Task: estimate the SevenNet-0 (machine-learned potential) result for Zr3Pd2NiAl3 (P-62m, no. 189) (+1% uniaxial strain parallel to [11-20]) (remark: doubtful: it relaxed to a cell whose proportions differ from the given one's by over 8%).
Answer: elastic strain energy 0.120 meV per atom and longitudinal stress in uniaxial tension (+) or compression (−) 0.228 GPa

Q: What does DFT (PBEsol) give for Rh2O3(II)-type indium(III) oxide (shear strain of +1.2% between the [001] and [010] directions)?
A: The elastic strain energy is 0.336 meV per atom and the tangential stress is 0.713 GPa.

Task: estimate the DFT (r2SCAN) result for stannite Cu2CdGeTe4 (+2.4% equibiaxial strain in (001), other strain components zero).
Answer: elastic strain energy 10.47 meV per atom and average in-plane normal stress (+ tensile, − compressive) 2.398 GPa

Q: What does PET-MAD-S 1.6 (machine-learned potential) give for 4H-ZnS (P63mc) (-0.5% biaxial strain in the (11-20) plane)?
A: The elastic strain energy is 0.378 meV per atom and the average in-plane normal stress (+ tensile, − compressive) is -0.647 GPa.

Q: What does PET-MAD-S 1.6 (machine-learned potential) give for Nb3CrC3 (R3m, no. 160) (+1.5% biaxial strain parallel to (0001))?
A: The elastic strain energy is 6.480 meV per atom and the average in-plane normal stress (+ tensile, − compressive) is 5.798 GPa.

Task: estimate the PET-OMat-S (machine-learned potential) result for Ni6AlTe2 (I4mm, no. 107) (+3% uniaxial strain parallel to [001]).
Answer: elastic strain energy 2.998 meV per atom and longitudinal stress in uniaxial tension (+) or compression (−) 2.281 GPa

Q: What does DFT (r2SCAN) give for open-framework silicon (Si24) (Cmcm, no. 63) (shear strain of +2.25% between the [010] and [100] directions)?
A: The elastic strain energy is 1.838 meV per atom and the tangential stress is 1.208 GPa.

Q: What does DFT (PBEsol) give for ZnCdHg4S2Se4 (Cm, no. 8) (+3% biaxial strain parallel to (100))?
A: The elastic strain energy is 10.80 meV per atom and the average in-plane normal stress (+ tensile, − compressive) is 2.251 GPa.

Q: What does DFT (PBEsol) give for ordered Zr0.5Ti2.5S4 (Cmmm, no. 65) (-1.5% uniaxial strain parallel to [001]) (remark: doubtful)?
A: The elastic strain energy is 1.939 meV per atom.

Q: What does DFT (r2SCAN) give for HgPb3Se2Te2 (Cmmm, no. 65) (-1.2% biaxial strain parallel to (010)) (remark: doubtful)?
A: The elastic strain energy is 4.002 meV per atom.

Task: estimate the DFT (r2SCAN) result for Lu4CO3 (Cmmm, no. 65) (-4.5% equibiaxial strain in (001), other strain components zero) (remark: doubtful).
Answer: elastic strain energy 80.14 meV per atom

Q: What does PET-OMat-S (machine-learned potential) give for Ti4InAs3 (P63/mmc) (+1% biaxial strain in the (11-20) plane)?
A: The elastic strain energy is 1.436 meV per atom and the average in-plane normal stress (+ tensile, − compressive) is 1.246 GPa.